{"formula": "a-InGaZnO4 model prepared by cooling at 3 K/ps", "case": "In atom (bonded to 5 O at 2.04 to 2.27 Å), quenched sample no. 1, free of defects", "xc": "LAK on r2SCAN geometries", "remark": "such values missed their lab check, which had only other elements; a learned potential made the glass", "¹¹⁵In NMR quadrupolar coupling parameter C_Q [MHz]": 188}